1. ZnGaSnSb$_{3}$ (Imm2): r2SCAN density 5.58 g/cm³, energy above competing phases 31 meV/atom, cohesive energy 2.64 eV/atom, states at Fermi level 0.00 per eV per atom
2. LaAu (Cmcm): r2SCAN density 10.06 g/cm³, energy above competing phases -78 meV/atom, cohesive energy 4.58 eV/atom, states at Fermi level 0.63 per eV per atom
3. CaLaFeTaO$_{6}$ (Pc): r2SCAN+U density 6.75 g/cm³, energy above competing phases -3 meV/atom
4. K$_{4}$BeP$_{2}$ (R$\bar{3}$m): r2SCAN+rVV10 density 1.71 g/cm³, energy above competing phases -57 meV/atom, cohesive energy 2.62 eV/atom
5. Ir$_{2}$ZrSi (Pnma): r2SCAN density 13.45 g/cm³, energy above competing phases 45 meV/atom, cohesive energy 7.13 eV/atom, states at Fermi level 0.54 per eV per atom
6. CaV$_{2}$O$_{6}$ (C2/m): r2SCAN density 3.10 g/cm³, energy above competing phases -11 meV/atom, cohesive energy 5.98 eV/atom
7. Ti2Mo2C3 (C2/m): r2SCAN density 6.76 g/cm³, energy above competing phases 35 meV/atom, states at Fermi level 0.35 per eV per atom
8. Hf2RuAl3 (P63/mmc): PBEsol density 9.06 g/cm³, energy above competing phases -16 meV/atom, states at Fermi level 0.80 per eV per atom
9. NaV$_{3}$O$_{7}$ (Pmn2$_{1}$): r2SCAN+U density 3.47 g/cm³, energy above competing phases 31 meV/atom
10. Mg4ZrN4 (P-1): r2SCAN+rVV10 density 3.55 g/cm³, energy above competing phases 124 meV/atom, cohesive energy 4.76 eV/atom
11. barite-type BaSeO$_{4}$: r2SCAN+rVV10 density 5.02 g/cm³, energy above competing phases -155 meV/atom, cohesive energy 4.65 eV/atom
12. Sc2GeSe (I41/amd): r2SCAN density 4.83 g/cm³, energy above competing phases -5 meV/atom, cohesive energy 5.05 eV/atom, states at Fermi level 0.14 per eV per atom
13. Bi$_{4}$GeTe$_{7}$ (P$\bar{3}$m1): r2SCAN+rVV10 density 7.44 g/cm³, energy above competing phases 11 meV/atom, cohesive energy 2.87 eV/atom [lab value: density = 7.61 g/cm³ (hexagonal)]
14. Ta$_{3}$VRu$_{2}$ (Cmmm): r2SCAN density 14.15 g/cm³, energy above competing phases -9 meV/atom, cohesive energy 7.25 eV/atom, states at Fermi level 0.45 per eV per atom
15. CdIn$_{5}$S$_{8}$ (F$\bar{4}$3m): r2SCAN density 4.73 g/cm³, energy above competing phases 38 meV/atom, cohesive energy 3.37 eV/atom, states at Fermi level 0.21 per eV per atom
16. BaIn$_{2}$Sb$_{4}$ (Pnma): r2SCAN density 6.07 g/cm³, energy above competing phases 18 meV/atom, cohesive energy 2.94 eV/atom [lab value: density = 6.327 g/cm³ (orthorhombic, calculated from lattice parameters)]
17. KAu$_{3}$Ga$_{4}$ (P4/mmm): r2SCAN+rVV10 density 9.07 g/cm³, energy above competing phases 49 meV/atom, cohesive energy 3.31 eV/atom, states at Fermi level 0.35 per eV per atom
18. CuGeON (Pmc21): r2SCAN density 5.23 g/cm³, energy above competing phases 102 meV/atom, cohesive energy 4.48 eV/atom
19. Rb4Fe2O5 (C2/c): r2SCAN+U density 4.04 g/cm³, energy above competing phases 0 meV/atom
20. Ir$_{11}$Zn$_{6}$B$_{5}$ (Pmm2): r2SCAN density 15.57 g/cm³, energy above competing phases -9 meV/atom, cohesive energy 5.68 eV/atom, states at Fermi level 0.25 per eV per atom
21. Cu$_{2}$TeBr (P4mm): r2SCAN density 5.69 g/cm³, energy above competing phases 13 meV/atom, cohesive energy 3.07 eV/atom, states at Fermi level 0.28 per eV per atom
22. MgGa$_{2}$SiN$_{4}$ (I$\bar{4}$2m): r2SCAN density 4.69 g/cm³, energy above competing phases 29 meV/atom, cohesive energy 4.87 eV/atom
23. Sr$_{4}$Ga$_{2}$O$_{7}$ (P2$_{1}$/c): r2SCAN density 4.99 g/cm³, energy above competing phases 0 meV/atom, cohesive energy 5.23 eV/atom
24. delafossite CuAlO$_{2}$ (R$\bar{3}$m): r2SCAN density 5.12 g/cm³, energy above competing phases -25 meV/atom [lab value: density = 5.104 g/cm³ (rhombohedral, X-ray)]
25. ScNbGe (I4/mmm): r2SCAN density 6.18 g/cm³, energy above competing phases 20 meV/atom, cohesive energy 5.47 eV/atom, states at Fermi level 0.74 per eV per atom
26. spinel Cu$_{2}$GeO$_{4}$ (I4$_{1}$/amd): r2SCAN+U density 5.88 g/cm³, energy above competing phases 16 meV/atom
27. Ta$_{2}$Ga$_{5}$ (P4/mbm): r2SCAN density 9.96 g/cm³, energy above competing phases 11 meV/atom, cohesive energy 4.53 eV/atom, states at Fermi level 0.33 per eV per atom
28. Zn2GeO4 (R-3): r2SCAN density 4.78 g/cm³, energy above competing phases 8 meV/atom, cohesive energy 4.34 eV/atom [lab value: density = 4.823 g/cm³ (R-3)]
29. Zn4TeSe2S (I-42m): r2SCAN density 5.17 g/cm³, energy above competing phases 22 meV/atom, cohesive energy 2.81 eV/atom
30. Gd$_{3}$Si$_{2}$O$_{8}$Br (Ima2): r2SCAN density 6.16 g/cm³, energy above competing phases 0 meV/atom, cohesive energy 6.63 eV/atom
31. Y2Mo2O7 (Fd-3m): r2SCAN density 5.91 g/cm³, energy above competing phases 51 meV/atom, cohesive energy 6.47 eV/atom, states at Fermi level 0.23 per eV per atom
32. Zr$_{5}$Bi (Cmmm): r2SCAN density 7.89 g/cm³, energy above competing phases 54 meV/atom, cohesive energy 5.28 eV/atom, states at Fermi level 0.99 per eV per atom